DFT results

* SnBr2 (space group Pnma, No. 62), -3.6% biaxial strain in the (001) plane, other dimensions held: rev-vdW-DF2 calculated energy gap 2.3 eV; vs experiment: unstrained SnBr2 (Pnma): band gap = 3.4 eV
* GeC (space group P3m1, No. 156), -4.5% biaxial strain in the (0001) plane, other dimensions held: GGA-PBEsol calculated energy gap 1.8 eV
* Pb2HfSnO6 (space group Pmm2): HSE calculated energy gap 3.5 eV
* BaTi2Sb2S (space group P4/mmm, No. 123), +0.8% uniaxial strain along [001]: GGA-PBEsol calculated energy gap 0.0 eV